First-principles data

Task: estimate the MACE-MPA-0 (machine-learned potential) result for rhombohedral SnPbSi4CGe5 (space group R3, rhombohedral).
Answer: volume 22 Å³/atom